With DFT (r2SCAN), we obtain for the Sc-Mn-Al compound ScMn$_{2}$Al$_{5}$ (#139) (non-spin-polarized) a ΔE$_{f}$ of -0.14 eV/atom. Calculations on Sr4ZnSi3 (Amm2) with DFT (r2SCAN) yield a ΔE$_{f}$ of -0.47 eV/atom. With DFT (r2SCAN), we obtain for the Ca-Cu-Zn compound CaCu$_{2}$Zn$_{3}$ (#191) a ΔE$_{f}$ of -0.24 eV/atom. Calculations on the Hf-Ni-Al compound HfNiAl (#189) with DFT (r2SCAN) yield a ΔE$_{f}$ of -0.68 eV/atom. Calculations on Cu2MgSnSe4 (I-42m) with DFT (r2SCAN) yield a ΔE$_{f}$ of -0.62 eV/atom. Calculations on InHf$_{3}$N$_{2}$ (indium hafnium nitride) (#194) with DFT (LDA) yield a ΔE$_{f}$ of -1.52 eV/atom. With r2SCAN+rVV10, we obtain for potassium tetraiodozincate (#11) a ΔE$_{f}$ of -1.26 eV/atom. With DFT (r2SCAN), we obtain for the Ba-Rh-Pt compound Ba$_{6}$RhPt$_{2}$ (#58) a ΔE$_{f}$ of -0.54 eV/atom. Calculations on ErMn$_{2}$O$_{5}$ (erbium manganese oxide) (#55) with DFT (r2SCAN) yield a ΔE$_{f}$ of -2.76 eV/atom. With r2SCAN+rVV10, we obtain for AgNb$_{2}$Te$_{4}$ (silver niobium telluride) (#12) a ΔE$_{f}$ of -0.44 eV/atom. With DFT (r2SCAN), we obtain for Ti2CSe (P63/mmc) a ΔE$_{f}$ of -1.22 eV/atom. Calculations on AlLiSiO$_{4}$ (#82) with DFT (r2SCAN) yield a ΔE$_{f}$ of -2.99 eV/atom. In experiments on AlLiSiO4 (phase not stated), the formation enthalpy is -2124.2 kJ/mol (298 K).